First-principles data

According to HSE06+D3, InGa5Se2S4 (space group Cm) has an average interlayer spacing of 8.078 Å. According to PBEsol, the (11$\bar{2}$0) surface plane of ReAcMgO$_6$ (space group P312) (5.2 Å thick film) has an ionization energy of 6.25 eV. According to PET-OMat-S (machine-learned potential), the (100) surface of Zn6S5Se (space group C2) (5.7 Å film) has a surface energy of 0.44 J/m^2. At the vdW-DF-cx level, the point defect Cr$_\text{Mo}$ in MoW$_2$Te$_6$ (space group P$\bar{6}$m2) (substituted fraction x = 1/4) shows a calculated maximum gap around the Fermi energy of 0.638 eV and a calculated energy gap between occupied and unoccupied states of 0.638 eV.